stannite copper zinc silicon sulfide; PBEsol+U; direction-averaged hole mass m$_{h}$ (harmonic mean): 0.490 m₀